Computed values

With DD-PBE0+SOC, we obtain for NaBaAgSnS4 (I-4) (external pressure of 1 GPa) a computed band gap of 2.55 eV.
Measurements on BeTe (F-43m) find a band gap of 2.8 eV. Calculations on B3 BeTe with r2SCAN+D3(BJ) yield a computed band gap of 2.38 eV.
With hybrid DFT (HSE06), we obtain for HfRh2Zn (I4/mmm) (fixed TaRh2Zn cell) a computed band gap of 0.00 eV.
With TASK, we obtain for GaAl5N6 (P3m1) a computed band gap of 4.12 eV.